r²SCAN run on C impurity at the bcc W Σ5 (310)[001] symmetric tilt GB, interstitial segregant, 3.15 atoms/nm² of boundary (remark: the solute changed the boundary's structure) finished: closest C-W approach = 2.26 angstrom, net atomic charge of the C solute from Bader analysis = -1.60 e, GB expansion along the plane normal, referenced to the clean GB = 0.06 angstrom